{"compound": "Pd2InF8", "space_group": "C2/m", "system": "neutral H in an interstitial position, relative to the pure elements, supercell of 33 atoms", "method": "r2SCAN", "formation energy [eV]": -0.7}
{"compound": "Ba2AuCu", "system": "(11-20) slab, ~9 Å thick", "method": "r2SCAN", "density of states within about 0.2 eV of the Fermi level [states/eV per atom]": 0.654}